Calculated properties

Calculations on orthorhombic CSe2 (carbon diselenide) (Cmce, orthorhombic) (pressure: 1 GPa) with LDA yield an enthalpy relative to the R-3c structure of -17.44 meV/atom.
Calculations on cubic Ti6PdPt (Pm-3, cubic) with EAM (force field) yield a volume of 17.4 Å³ per atom.
Calculations on trigonal InPbIO6 (P312, trigonal) with r2SCAN+rVV10 yield a volume of 14.6 Å³ per atom.
With PET-MAD-S 1.6 (machine-learned potential), we obtain for trigonal Sr5PbS6 (P-31m, trigonal) a shear modulus (Hill average) of 30.87 GPa, a Young's modulus (Hill average) of 77.15 GPa, an elastic constant C11 of 85.91 GPa, an elastic constant C12 of 35.68 GPa, an elastic constant C13 of 26.74 GPa and an elastic constant C33 of 113.6 GPa.